Computed values

formula; case; theory; remark; result
Si dangling bond (backed by three C) with added OH near the interface of Al2O3 on 4H-SiC(0001); 0.9 Å from the Al2O3/4H-SiC(0001) Si-face interface (interface 1), on the 4H-SiC side; r²SCAN; "one site in one model; its depth differs with its charge; this method missed its lab check"; "O–H bond length in charge state 0 0.971 Å; harmonic O–H stretching wavenumber in charge state 0 3673 cm^-1; O-H stretch wavenumber with anharmonic correction, charge 0 3489 cm^-1; harmonic O-D stretch wavenumber at charge state 0 2674 cm^-1; anharmonic O-D stretch wavenumber at charge state 0 2576 cm^-1"
O vacancy with added H near the amorphous SiO2/amorphous InGaZnO4 interface; depth in a-SiO2 = 0.1 Å, relative to interface 2; r²SCAN; "one site in one model; the passivant doesn't stay bonded at the defect; its depth differs with its charge; this method missed its lab check"; "O–H bond length in charge state +3 0.982 Å; harmonic O–H stretching wavenumber in charge state +3 3405 cm^-1; O-H stretch wavenumber with anharmonic correction, charge +3 3125 cm^-1; harmonic O-D stretch wavenumber at charge state +3 2479 cm^-1; anharmonic O-D stretch wavenumber at charge state +3 2332 cm^-1"
a Ga vacancy with added 3 H near the interface of amorphous Al2O3 on β-Ga2O3(-201); 2.3 Å into the β-Ga2O3 from interface 1; r²SCAN; "one site in one model; this method missed its lab check"; "O–H bond length in charge state 0 0.972 Å; harmonic O–H stretching wavenumber in charge state 0 3562 cm^-1; O-H stretch wavenumber with anharmonic correction, charge 0 3317 cm^-1; harmonic O-D stretch wavenumber at charge state 0 2593 cm^-1; anharmonic O-D stretch wavenumber at charge state 0 2464 cm^-1"
carbon substituting for oxygen together with added hydrogen near the amorphous Al2O3/amorphous InGaZnO4 interface; depth in a-InGaZnO4 = 0.1 Å, relative to interface 2; r²SCAN; "one site in one model; the passivant doesn't stay bonded at the defect; this method missed its lab check"; "O–H bond length in charge state +7 0.981 Å; harmonic O–H stretching wavenumber in charge state +7 3401 cm^-1; O-H stretch wavenumber with anharmonic correction, charge +7 3118 cm^-1; harmonic O-D stretch wavenumber at charge state +7 2476 cm^-1; anharmonic O-D stretch wavenumber at charge state +7 2327 cm^-1"